DFT results

H–Si(NH)–O–Si(NH)–OCH3 dimers at −1% strain | VASP (PBE, initial state) | nitrogen 1s binding-energy shift ΔE_B -0.83 eV | Si 2p XPS shift of the right-hand atom 0.90 eV